Relaxed structures from a DFT study of the ligand transfer F* + Al(CH3)3 → CH3* + AlF(CH3)2, which hands CH3 to a top In atom (originally bonded to 3 O and 3 F) on fluorinated bixbyite In2O3(111), with 3.4 F per nm²

They can include metastable forms and reference structures, such as a clean host or a free molecule. Learned potentials proposed many of the starting structures, and made any amorphous part.

A slab (AlC3F12H9In48O66), relaxed in r2SCAN+rVV10 with the first 43 atoms held:
139
Lattice="14.3236 0 0 -7.1618 12.4046 0 0 0 25" pbc="T T F"
F 4.151 0.143 6.001
F 12.12 3.526 6
F 5.206 8.733 6
F -0.077 6.39 6.285
F 1.662 9.144 6.285
F -1.592 9.274 6.285
O 3.451 6.006 6.653
O -3.689 6.41 6.653
O 0.23 12.391 6.653
O 8.844 3.03 6.839
O 5.36 3.228 6.839
O 7.274 6.145 6.839
O 10.521 0.148 6.889
O 2.026 3.216 6.889
O 8.93 9.039 6.889
In -1.907 5.341 7.19
In 3.485 8.084 7.189
In -1.586 11.382 7.19
In 3.672 1.929 7.34
In 7.034 1.99 7.258
In 10.812 2.217 7.339
In 9.079 5.097 7.258
In 5.366 5.315 7.258
In 6.993 8.256 7.339
In -0.003 8.269 7.433
In 1.715 5.209 7.535
In -3.512 8.311 7.536
In 1.789 11.287 7.535
In 0.351 2.24 7.654
In -5.401 10.977 7.654
In 5.042 11.591 7.654
O 1.878 0.639 7.798
O 12.827 1.309 7.797
O 6.772 10.455 7.797
O -0.246 4.362 8.107
O 3.502 10.012 8.106
O -3.265 10.432 8.107
O 5.278 0.785 8.201
O 11.001 4.179 8.202
O 5.2 7.438 8.201
O -1.668 7.31 8.318
O 1.661 7.307 8.317
O -0.001 10.191 8.318
O 7.321 2.232 9.332
O 5.457 4.932 9.321
O 8.725 5.18 9.341
O 3.455 2.337 9.54
O 7.454 8.205 9.537
O 10.548 1.828 9.57
O 1.941 4.892 9.692
O -3.912 8.273 9.697
O 1.976 11.649 9.738
O 0.301 2.033 9.829
O -5.564 11.138 9.828
O 5.262 11.648 9.836
In 12.562 1.356 10.145
In 2.028 0.861 10.187
In 5.377 1.305 10.194
In 10.496 4.026 10.215
In 5.578 7.037 10.193
In 6.894 10.184 10.16
In 0.006 4.169 10.293
In -3.578 10.329 10.294
In 3.584 10.336 10.327
In 7.16 4.111 10.367
In 8.744 1.189 10.524
In 3.814 4.222 10.451
In 1.8 6.948 10.48
In 8.906 6.966 10.464
In -2.063 7.393 10.464
In 0.286 10.481 10.484
O -0.278 6.284 10.772
O 1.927 9.048 10.84
O -1.594 9.534 10.757
O -1.911 3.4 10.917
O 5.185 9.022 10.881
O -3.294 12.385 10.946
O 6.843 0.072 11.088
O 10.847 5.911 11.124
O 3.772 6.409 11.107
O 5.587 3.043 11.375
O 8.883 3.254 11.399
O 7 6.008 11.383
O 12.708 0.969 12.283
O 7.17 10.44 12.315
O 1.574 0.917 12.361
O 0.293 3.998 12.45
O -3.88 10.145 12.434
O 3.318 4.076 12.453
O 9.03 7.432 12.47
O 9.031 0.719 12.622
O 3.751 10.684 12.586
O 1.501 7.006 12.827
O -1.865 7.624 12.795
O 0.36 10.294 12.782
In -1.777 9.676 12.939
In -0.327 6.064 12.964
In 5.42 9.27 13.013
In -1.642 3.105 13.086
In 2.109 9.109 13.071
In -3.749 12.317 13.105
In 7.105 0.066 13.238
In 10.941 0.278 13.286
In 3.499 6.042 13.311
In 10.665 6.326 13.321
In 1.873 2.941 13.444
In 5.184 3.181 13.449
In 8.777 9.261 13.433
In 7.144 12.356 13.35
In 8.93 2.962 13.487
In 7.286 6.251 13.469
O 3.85 8.085 13.674
O -1.883 11.596 13.742
O -1.985 5.08 13.759
O 7.003 2.141 13.856
O 10.895 2.317 13.892
O 8.967 5.035 13.894
O 5.46 5.229 13.878
O 3.638 1.836 13.98
O 6.96 8.266 14.034
F 0.028 2.179 14.354
F -5.294 11.281 14.358
F 2.19 4.774 14.631
F -4.09 8.11 14.625
F 1.778 9.593 15.164
H 5.531 10.884 15.211
C 6.098 11.819 15.187
F 3.081 11.931 15.167
H 12.616 0.214 15.56
H 7.522 0.633 15.82
H -0.568 11.528 15.779
H 6.92 11.707 15.895
Al 1.988 10.997 16.207
C 0.306 12.016 16.223
H 0.022 12.175 17.271
H 3.861 9.906 17.554
C 2.963 10.479 17.802
H 3.288 11.346 18.386
H 2.366 9.855 18.472

A slab (AlC3F12H9In48O66), relaxed in r2SCAN+rVV10 with the first 43 atoms held:
139
Lattice="14.3236 0 0 -7.1618 12.4046 0 0 0 25" pbc="T T F"
F 4.151 0.143 6.001
F 12.12 3.526 6
F 5.206 8.733 6
F -0.077 6.39 6.285
F 1.662 9.144 6.285
F -1.592 9.274 6.285
O 3.451 6.006 6.653
O -3.689 6.41 6.653
O 0.23 12.391 6.653
O 8.844 3.03 6.839
O 5.36 3.228 6.839
O 7.274 6.145 6.839
O 10.521 0.148 6.889
O 2.026 3.216 6.889
O 8.93 9.039 6.889
In -1.907 5.341 7.19
In 3.485 8.084 7.189
In -1.586 11.382 7.19
In 3.672 1.929 7.34
In 7.034 1.99 7.258
In 10.812 2.217 7.339
In 9.079 5.097 7.258
In 5.366 5.315 7.258
In 6.993 8.256 7.339
In -0.003 8.269 7.433
In 1.715 5.209 7.535
In -3.512 8.311 7.536
In 1.789 11.287 7.535
In 0.351 2.24 7.654
In -5.401 10.977 7.654
In 5.042 11.591 7.654
O 1.878 0.639 7.798
O 12.827 1.309 7.797
O 6.772 10.455 7.797
O -0.246 4.362 8.107
O 3.502 10.012 8.106
O -3.265 10.432 8.107
O 5.278 0.785 8.201
O 11.001 4.179 8.202
O 5.2 7.438 8.201
O -1.668 7.31 8.318
O 1.661 7.307 8.317
O -0.001 10.191 8.318
O 7.323 2.225 9.336
O 5.456 4.936 9.32
O 8.723 5.18 9.34
O 3.454 2.334 9.537
O 7.453 8.206 9.538
O 10.548 1.827 9.57
O 1.941 4.888 9.692
O -3.911 8.274 9.696
O 1.973 11.65 9.737
O 0.298 2.031 9.831
O -5.564 11.138 9.827
O 5.265 11.648 9.836
In 2.029 0.861 10.187
In 5.384 1.296 10.2
In 12.558 1.354 10.151
In 10.496 4.026 10.215
In 5.58 7.036 10.193
In 6.895 10.185 10.161
In 0.003 4.164 10.295
In -3.578 10.33 10.293
In 3.586 10.34 10.315
In 7.161 4.107 10.367
In 3.815 4.217 10.448
In 8.746 1.189 10.536
In 1.797 6.94 10.47
In 8.907 6.966 10.463
In -2.063 7.394 10.464
In 0.283 10.489 10.487
O -0.281 6.281 10.769
O 1.927 9.045 10.82
O -1.589 9.535 10.764
O -1.914 3.397 10.925
O 5.182 9.02 10.885
O -3.294 12.384 10.944
O 6.847 0.066 11.114
O 10.847 5.913 11.124
O 3.77 6.418 11.112
O 5.575 3.049 11.362
O 8.887 3.263 11.4
O 6.999 6.006 11.381
O 12.701 0.964 12.294
O 7.164 10.446 12.316
O 1.577 0.919 12.359
O 3.311 4.083 12.45
O -3.884 10.14 12.425
O 0.289 3.998 12.451
O 9.025 7.435 12.469
O 9.041 0.731 12.619
O 3.743 10.683 12.57
O 1.501 7.001 12.814
O -1.864 7.623 12.797
O 0.38 10.262 12.812
In -1.782 9.677 12.945
In -0.332 6.06 12.962
In 2.105 9.102 13.018
In 5.412 9.28 13.012
In -1.649 3.101 13.096
In -3.74 12.318 13.106
In 7.112 0.085 13.293
In 10.932 0.275 13.299
In 3.491 6.049 13.307
In 10.662 6.33 13.322
In 1.873 2.943 13.443
In 5.18 3.197 13.442
In 8.774 9.265 13.428
In 7.151 12.362 13.354
In 8.93 2.967 13.493
In 7.286 6.253 13.465
O 3.819 8.114 13.704
O -1.885 11.588 13.739
O 6.994 2.187 13.828
O -1.99 5.078 13.76
O 10.893 2.31 13.922
O 8.968 5.043 13.895
O 5.446 5.253 13.869
O 3.638 1.843 13.976
O 6.948 8.269 14.023
F 0.029 2.19 14.358
F -5.28 11.274 14.356
F 2.186 4.787 14.629
F -4.094 8.113 14.623
H 0.663 9.155 15.214
F 3.207 11.761 15.168
C 6.167 11.832 15.221
H 5.658 10.866 15.272
F 0.64 12.151 15.327
H 2.393 8.763 15.516
H 12.65 0.199 15.584
C 1.526 9.339 15.87
H 7.012 11.785 15.91
Al 1.859 11.262 16.204
H 1.261 8.842 16.811
H 9.612 0.61 17.962
C 2.122 11.972 17.988
H 2.874 11.414 18.552
H 1.201 11.944 18.577
